First-principles data

| compound | symmetry | method | optical dielectric constant calculated with r2SCAN |
|---|---|---|---|
| BiLaBa₂O₆ | C2/m | DFT (r2SCAN) | 4.45 |